Q: What does r²SCAN give for Zr4GaC2Bi [P-6m2]?
A: The shortest Zr–C bond length is 2.31 Å, the shortest Zr–Ga bond length is 2.98 Å and the shortest Zr–Bi bond length is 3.14 Å.

Task: estimate the r²SCAN result for Y5Al [P4/mmm].
Answer: AFM–PM transition temperature TN 356 K, magnetic ordering temperature in the mean-field approximation 606 K, Curie–Weiss θ 55 K, magnon band width 603 meV and speed of the fastest magnons 46 km/s

Task: estimate the r²SCAN+U result for vanadyl difluoride [P1].
Answer: 3d-projected electron count per V site in the occupied bands 2.9, V 3d-band center vs. VBM (occupied states) -3.74 eV, 2p-projected electron count per O site in the occupied bands 4.6, O 2p-band center vs. VBM (occupied states) -3.75 eV, 2p-projected electron count per F site in the occupied bands 5.6 and F 2p-band center vs. VBM (occupied states) -4.88 eV

Q: What does r²SCAN give for TaNiRh2 [P4/mmm]?
A: The bulk modulus is 266 GPa.